Computed values

crystal; system; functional; d(Ni_ads–H_surf), shortest [Å]
H-passivated Si(100)-2×1 with each dimer atom bonded to one H; bis(cyclopentadienyl)nickel adsorbed, slab cell with a surface area of 1.18 nm²; r2SCAN+rVV10; 3.28